Calculations on monoclinic GaMnBaF$_{7}$ [C2/c] with r2SCAN+U yield a mean field temperature of 25 K and a Curie Weiss temperature of -25 K.
With r2SCAN+U+rVV10, we obtain for triclinic FeKCsBr$_{4}$ [P$\bar{1}$] a mean field temperature of 3.4 K, a Curie Weiss temperature of -5.8 K, a magnon bandwidth of 0.59 meV and a fastest magnon speed of 0.55 km/s.
Calculations on hexagonal VTlCl$_{3}$ [P6$_{3}$/mmc] with r2SCAN+U+rVV10 yield a mean field temperature of 546 K and a Curie Weiss temperature of -580 K.
Calculations on monoclinic V$_{2}$Nb$_{2}$MgO$_{8}$ [C2] with r²SCAN yield a mean field temperature of 354 K, a Curie Weiss temperature of -385 K, a magnon bandwidth of 63 meV, a fastest magnon speed of 23 km/s and a slowest magnon speed of 1.2 km/s.
Calculations on monoclinic IrPb$_{2}$F$_{8}$ [C2/m] with r²SCAN yield a mean field temperature of 1.9 K, a Curie Weiss temperature of 1.9 K, a magnon bandwidth of 2.1 meV, a spin wave stiffness of 1.6 meV Å² and an exchange stiffness of 0.00 pJ/m.
With r2SCAN+U+rVV10, we obtain for α-chromium(IV) fluoride [P4$_{2}$/mnm] a mean field temperature of 56 K, a Curie Weiss temperature of -51 K, a magnon bandwidth of 15 meV, a fastest magnon speed of 7.3 km/s and a slowest magnon speed of 0.43 km/s. Experiment gives CrF4 (amorphous) a Curie-Weiss temperature of -70 K.
Calculations on Ba₂Cu(BO₃)₂ [No. 12] with r2SCAN+U yield a mean field temperature of 151 K, a Curie Weiss temperature of -150 K, a magnon bandwidth of 78 meV and a fastest magnon speed of 60 km/s.
Calculations on Ba5V5O14 [C2] with r2SCAN+U yield a mean field temperature of 221 K and a Curie Weiss temperature of 155 K.